First-principles data

Ti2AlN (space group #194), MAX-phase structure, in shear on (0001) along [2-1-10], other stresses relaxed by r2SCAN (remark: this method missed its lab check) -> ideal shear strength τ_max (first peak of true stress vs. strain) 14.5 GPa, ratio of ideal shear strength to shear modulus 0.104
rhenium (space group #194), in shear on (10-10) along [-12-10], other stresses relaxed by RPBE (remark: the same calculation in r2SCAN missed its lab check; in r2SCAN the structure is unstable, or nearly so, even before it's strained; earlier instabilities weren't tested) -> ideal shear strength τ_max (first peak of true stress vs. strain) 14.6 GPa
ruthenium monosilicide (space group #221), under a constant hydrostatic pressure of 8 GPa, in shear on (110) along [001], other stresses relaxed, stress and strain counted from the hydrostatic state by RPBE (remark: not checked against measurements; in r2SCAN an instability sets in before the peak) -> ideal shear strength τ_max (first peak of true stress vs. strain) 17.3 GPa, engineering shear strain at peak shear stress 31.5 %
cobalt (space group #225), in shear on (111) along [-1-12], other stresses relaxed by RPBE (remark: the same calculation in PBEsol missed its lab check; the functionals may not fail in the same way; in PBEsol an instability sets in before the peak) -> ideal shear strength τ_max (first peak of true stress vs. strain) 15.2 GPa
CuZn (space group Pm-3m), in shear on (112) along [-1-11], other stresses relaxed by r2SCAN (remark: this method missed its lab check; so low a stress is rough, and there may be a later peak) -> ideal shear strength τ_max (first peak of true stress vs. strain) 0.61 GPa, ratio of ideal shear strength to shear modulus 0.051
silicon carbide (space group #186), 6H polytype, in shear on (0001) along [2-1-10], other stresses relaxed by PBEsol (remark: the same calculation in r2SCAN missed its lab check) -> ideal shear strength τ_max (first peak of true stress vs. strain) 29.5 GPa